DFT results

When the second transition state in the aqueous cleavage of the Ge-O bond of Ge(GeH3)3-OH (a cluster model of germanium) by H3PO4 (3 further explicit waters, etchant at 1 mol/L, associative path; at this point: Ge-O breaks) is calculated with B3LYP-D4/C-PCM, the Ge-O distance (bond to the leaving group) is 4.177 Å and the magnitude of the imaginary frequency is 35 cm-1. When AlF(ads) on NiAl(110) with Al/Ni termination is calculated with r²SCAN+rVV10//rev-vdW-DF2 (remark: the same calculation in rev-vdW-DF2 missed its lab check), the adsorption energy (negative if bound) is -2.72 eV and the formation energy (against Al(s), HF(g) and H2(g)) is -2.26 eV. We ran r²SCAN on PBEsol geometries on randomly placed Al atoms on Nb sites in Al3Nb (I4/mmm) (D022 structure, 3.1 per 100 lattice sites, or 12% of the Nb sites) and found that its rough share of the projected density of states at the Fermi level (on Al) is 23 % and its rough share of the projected density of states at the Fermi level (on Nb) is 77 %. When the breakup of the free negative ion SCl3⁻ into SCl2⁻ and Cl fragments is calculated with ωB97M-V//ωB97X-D3(BJ) (remark: not checked against measurements), the dissociation energy at 0 K is 2.63 eV. We ran LAK on r²SCAN geometries on hafnium-doped P6₃mc ZnO with 1.39% substitution on the zinc sublattice (5.9×10²⁰ dopant atoms/cm³) (periodic array of neutral dopants, at the undoped r2SCAN lattice, no spin-orbit coupling) (remark: the same calculation in HSE06 missed its lab check) and found that its Fermi level above the valence band edge is 2.619 eV, its rise of the absorption edge is 1.294 eV, its optical effective mass of the electrons is 0.472 m_e and its unscreened plasma energy is 1.85 eV. We ran transition-state theory on r²SCAN+rVV10 on bis(acetylacetonato)dicarbonylruthenium adsorbed on bare ruthenium(0001) (1.57 nm² cell, gas at 10 Pa) (remark: the adsorbed molecule has a nearly broken bond) and found that its log10 of the equilibrium fractional coverage by the intact molecule, ignoring reactions (250 °C) is 0.0. When Ag_4 cluster on the bare TiN(111) surface with Ti as the outermost layer (unreacted with the surface) is calculated with PBEsol (remark: the same calculation in r2SCAN+rVV10 missed its lab check; a larger cell may hold a lower, longer shape; the program warned about an electronic state; the slab's magnetism may be an artefact), the energy of the heaped or upright form less the flat-lying form is 1.29 eV. We ran r2SCAN on an O atom (bonded to 3 In and 1 Ga; 2.63 Å from the defect) at interstitial H (charge -1; as H on metal; nearest metals Ga at 1.6 Å, Ga at 2.6 Å, In at 2.7 Å, Zn at 2.9 Å and Ga at 3.0 Å) in non-crystalline InGaZnO4 (remark: not checked against measurements; a learned potential made the glass; usually not the lowest form at this charge; without the cell's charged background, about 0.2 eV higher per unit of positive charge; with the core hole its sign may differ) and found that its initial-state O 1s binding-energy shift (relative to its element's mean in the defect-free film) is 0.32 eV and its initial-state O 1s binding-energy shift (relative to the same atom without the defect) is -0.05 eV. We ran DD-RSH-CAM on a zinc-on-molybdenum substitution (Zn(Mo)) in 2H-molybdenum diselenide (remark: a charge may not be stable) and found that its highest stable charge is 1 e. When the gas-phase ligand exchange RuCl2(CO)3 + AlH3 → RuHCl(CO)3 + AlH2Cl is calculated with r²SCAN-D4//ωB97X-D3(BJ) (remark: not checked against measurements), the transition-state enthalpy at 298 K (relative to the separated reactants, singlet path, step 2 of 2) is -227.0 kJ/mol. We ran r²SCAN+rVV10 on wz-AlN with Hf and compensating vacancies on 6.25% and 2.08% of the cation lattice sites, respectively ((0001) film at -3% biaxial strain, one quasi-random Al44Hf3N48 cell, single domain) and found that its clamped-ion piezoelectric constant e33 is -0.60 C/m², its internal-strain part of the piezoelectric constant e33 is 1.70 C/m² and its clamped-ion elastic constant C33 is 516 GPa. We ran r²SCAN + SOC on SrBi3 (Pm-3m) (r2SCAN structure) (remark: without dispersion, so weakly bound layers or chains may lie too far apart) and found that its mean Fermi velocity is 8.76 ×10⁵ m/s. When the ligand transfer F* + SiCl2(CH3)2 → Cl* + SiFCl(CH3)2, which hands Cl to a top La atom (originally bonded to 9 F) on (0001) LaF3 (1.33 nm² cell) is calculated with HSE06-D3(BJ)//r²SCAN+rVV10 (remark: not checked against measurements), the adsorption energy before reaction (negative if bound) is -0.78 eV. We ran PBE0-D3(BJ) on gaseous NbI3 and found that its dipole moment is 0.93 D, its HOMO energy is -6.18 eV, its calculated HOMO-LUMO gap is 2.49 eV, its zero-point energy is 4.7 kJ/mol and its standard entropy at 298 K is 404 J/(mol K). We ran LDA on Pca2₁ HfO2 with 12.5% Gd on cation sites, compensated by vacancies on 3.12% of O sites (stress-free, one quasi-random Hf28Gd4O62 cell) (remark: not checked against measurements) and found that its lattice constant a is 5.198 Å, its lattice constant b is 5.024 Å and its lattice constant c is 5.071 Å. When a freestanding (100)-oriented antipolar Pbca Hf0.5Zr0.5O2 thin film with a thickness of 6 cation layers (indexed on a 10.0 × 5.2 × 5.1 Å cell, Hf and Zr in alternate planes, with 3 H2O taken up on each face per 27 Å² cell) is calculated with one-shot HSE06 on r²SCAN+rVV10 orbitals and geometries (remark: this method missed its lab check; some molecules are loosely bound and turn easily; sensitive to the arrangement of H; the k-mesh can miss a band edge), the ionisation energy (from the bulk band edge, face with the higher vacuum level) is 8.63 eV and the ionisation energy (from the bulk band edge, face with the lower vacuum level) is 7.25 eV. We ran ωB97M-V/SMD//B3LYP-D4 on the aqueous cleavage of the Al-O bond of [Al(OH)3-OSi(OH)3]⁻ (a cluster model of a silicate of Al) by acid hydrolysis with H3O⁺ (3 further explicit waters, etchant at 1 mol/L, hydrolysis) (remark: this method missed its lab check; the change with temperature is unreliable; the metal has fewer neighbors than in many solids, so may react far more easily than its film; the metal may hold too few waters; ωB97M-V's barriers on metals are below measured ones; forms with a further bridge, which can be much lower, were left out) and found that its Gibbs energy barrier at 80 °C (largest rise from the reactants or any minimum reached first) is 43.6 kJ/mol, its log10 of the Eyring rate per bond in s⁻¹ (80 °C, 1 mol/L of etchant) is 6.4, its Gibbs energy barrier at 160 °C (largest rise from the reactants or any minimum reached first) is 53.0 kJ/mol and its log10 of the Eyring rate per bond in s⁻¹ (160 °C, 1 mol/L of etchant) is 6.6. We ran r²SCAN+rVV10 on wurtzite AlN with Y on 50% of the cation sites (stress-free, one quasi-random Al24Y24N48 cell) and found that its volume per cation site is 27.46 Å³, its c/a ratio is 1.465 and its mean internal parameter u is 0.4088. When the reaction O-H* + HfCpCl3 → O-Hf(C5H5)Cl2* + HCl (HfCpCl3 = trichloro(cyclopentadienyl)hafnium) on amorphous Al2O3 with 7.2 OH/nm² (1.11 nm² cell) is calculated with ωB97M-V//r²SCAN+rVV10 (remark: not checked against measurements; one patch of a glass that a learned potential made; other bonds change too; the slab has a lower form), the reaction energy (from the separated reactants to the adsorbed products) is -1.20 eV, the reaction energy (from the separated reactants to the separated products) is -0.72 eV and the desorption energy of the gaseous product is 0.47 eV. When rock salt AlN with Mg on 4.17% of the cation sites and Sn on 4.17% of the cation sites (stress-free, one quasi-random Al44Mg2Sn2N48 cell) is calculated with r2SCAN (remark: the same calculation in HSE06 missed its lab check), the calculated band gap (counting any defect levels) is 4.27 eV. When the band of the symmetric Si-C stretch of CH3 bonded to Si (one mode per cell) at the reacting site after the step SiMe3(NMe2) → SiMe3* + NMe2* on clean Si(100)-p(2×2) with buckled dimers (1.2 nm² cell) is calculated with r²SCAN+rVV10 (remark: not checked against measurements; this method's intensities are noisy on Si and Ge, and weak ones by twofold or more; the product may have lower forms), the infrared intensity (per cell, field normal to the surface) is 2.3 km/mol. When the reaction CH3C(O)O* → CH3CO* + O* on Cu(111) is calculated with RPBE//rev-vdW-DF2, the activation barrier from the adsorbed reactant is 2.15 eV. We ran r2SCAN on interstitial Na in alpha-quartz SiO2 (P3221) (net spin 1 μB at charge 0 and 0 μB at charge -1, in a metastable form at charge 0) (remark: one charge is never the lowest (negative U); the carrier moves to other atoms on the way, and a lower barrier may exist; one vibration describes it poorly; such barriers missed their lab check, and real ones can be far lower) and found that its classical capture barrier from the configuration-coordinate curves (hole capture at charge -1) is 1.72 eV and its Marcus capture barrier (hole capture at charge -1) is 0.50 eV. We ran PBEsol on the band of the Si-Ge stretch of GeH3 bonded to Si (mixed with the motion of the slab's own bonds; one mode per cell) at the reacting site after the step GeH4(g) → GeH3* + H* (at the two atoms of one dimer (bare Si and bare Si)) on clean Si0.75Ge0.25(001)-2×1 (2.4 nm² cell) (remark: not checked against measurements; the product may have lower forms) and found that its infrared intensity (per cell, field normal to the surface) is 0.0 km/mol. We ran HSE06-D3(BJ)//r²SCAN+rVV10 on bis(cyclopentadienyl)dimethylhafnium adsorbed on a full inhibitor layer of butanethiol (bound by BuSH + OH* → C4H9S* + H2O; 3.3 per nm²), less one molecule per cell, on amorphous HfO2 with 6.7 OH/nm² (1.19 nm² cell) (remark: not checked against measurements; one patch of a glass that a learned potential made) and found that its molecular adsorption energy (negative if bound) is -0.91 eV. We ran RPBE//rev-vdW-DF2 on the fragmentation of adsorbed SiCl3CH3 into CH3 and SiCl3 adspecies on Si-terminated t-MoSi2(112) (remark: not checked against measurements) and found that its reaction energy (each species adsorbed separately) is -0.99 eV. We ran ωB97M-V/SMD//B3LYP-D4 on the oxidation of the Si-Si bond in the SiGe cluster model Si(GeH3)2(OH)-SiH3 by aqueous H2O2 (3 further explicit waters, etchant at 1 mol/L, multistep oxidation) (remark: this method missed its lab check) and found that its gas-phase electronic part of the Gibbs energy barrier at 25 °C is -0.9 kJ/mol, its continuum solvation part of the Gibbs energy barrier at 25 °C is 54.5 kJ/mol, its zero-point part of the Gibbs energy barrier at 25 °C is 1.4 kJ/mol, its thermal enthalpy part of the Gibbs energy barrier at 25 °C is -3.7 kJ/mol and its entropic (-TΔS) part of the Gibbs energy barrier at 25 °C is 62.1 kJ/mol. When the reaction Co(CH3N(CH3)CH2CHN(CH3)CH3)Cl2* → CoCl2* + CH3N(CH3)CH2CHN(CH3)CH3* on Al/Co-terminated CoAl(110) is calculated with harmonic transition-state theory on RPBE//rev-vdW-DF2 (remark: may include the slab's own magnetism; the barrier may be far too high, as the path may not begin at the reactant's lowest pose), the log10 of the forward rate constant in s⁻¹ (200 °C) is -1.0, the log10 of the forward rate constant in s⁻¹ (300 °C) is 1.3, the log10 of the forward rate constant in s⁻¹ (400 °C) is 2.9 and the log10 of the backward rate constant in s⁻¹ (300 °C, per site at unit coverages) is 2.3. When the reaction O-H* + Ru(dmbd)(CO)3 → O-Ru(CO)3(dmbd·H)* (Ru(dmbd)(CO)3 = tricarbonyl(2,3-dimethylbutadiene)ruthenium) on β-Si3N4(0001) with 6.0 OH and 6.0 NH per nm² (1.50 nm² cell) is calculated with r²SCAN+rVV10 (remark: this method missed its lab check on barriers; the saddle may be that of another motion; the slab has a lower form), the activation barrier (from the adsorbed state) is 1.23 eV and the transition-state energy (relative to the separated reactants) is 0.54 eV. When Re on Si's site in 4H-SiC (P63mc) (on the hexagonal site of Si, net spin 1 μB at charge 0 and 0 μB at charge -1) is calculated with HSE06 (remark: such values missed their lab check), the relaxation energy (charge 0, from the geometry of charge -1) is 0.24 eV, the Huang Rhys factor (charge 0, from the geometry of charge -1) is 4.5, the effective phonon energy (charge 0, along the 0/-1 configuration coordinate) is 40 meV, the relaxation energy (charge -1, from the geometry of charge 0) is 0.22 eV, the Huang Rhys factor (charge -1, from the geometry of charge 0) is 4.3 and the effective phonon energy (charge -1, along the 0/-1 configuration coordinate) is 39 meV. When an isolated pair of neutral P and W atoms (lowest electronic state found, relative to the separate atoms) is calculated with scalar-relativistic Hartree-Fock (remark: not checked against measurements), the interaction energy (0.6 Å apart) is 853.1 eV, the interaction energy (0.7 Å apart) is 505.7 eV and the interaction energy (0.8 Å apart) is 315.4 eV. We ran PBEsol on wz-Al0.75Sc0.25N with Hf and compensating vacancies on 6.25% and 2.08% of the cation lattice sites, respectively ((0001) film at -3% biaxial strain, one quasi-random Al32Sc12Hf3N48 cell) (remark: the same calculation in r2SCAN+rVV10 missed its lab check) and found that its electromechanical coupling kt² is 11.4 %.